At the RPBE ΔSCF on r²SCAN+rVV10 geometries level, a surface W atom (bonded to H and 10 W, and to C and Si of the adsorbate; 0.1 Å above the adsorbate-free surface's top heavy atom) beside reacted SiMe3(NHSiMe3) (split into C5H16NSi2 (on W) and CH3 (on W)) on bare W(110) (coverage 0.88 per nm²) (remark: its lab check passed, but had no case like this; other products may be lower) shows a core-level W 4f7/2 binding energy (from the Fermi level, calibrated to one measured line) of 31.22 eV and a core-level W 4f7/2 binding-energy shift (relative to the substrate's own line) of -0.17 eV.